| crystal | symmetry | case | functional | ⟨d(P–Si)⟩ (defect P, 3 neighbors, 64-site cell, 1 k-point) [angstrom] |
|---|---|---|---|---|
| zinc-blende SiGe | F4̄3m | P-Ga pair (P(Ge)–Ga(Si)), chemically ordered alloy, defect charge 0, point group C_3v | HSE06 at r²SCAN's lattice | 2.331 |